When V<sub>O</sub>-V<sub>O</sub> in quartz (O<sub>2</sub>Si) (P3<sub>2</sub>21, no. 154) (charge +1, spin 1/2, about C1 symmetry, nucleus: Si with 3 O at 1.62 to 1.64 Å and 1 Si at 2.41 Å, 2.41 Å from the atom with the most spin) is calculated with PBEsol on HSE06 geometries (remark: this charge is never the stable one), the net spin on the atom (in its Voronoi cell) is 0.120 electrons.